Calculated properties

Compound  Space group  Theory  Largest lasting magnetic moment of any d shell in the paramagnetic regime [μB]  Largest equal-time local magnetic moment of any d shell [μB]  Mass enhancement m*/m
tetragonal TiAuAl  No. 107  PBEsol+DMFT  0.246  1.665  1.224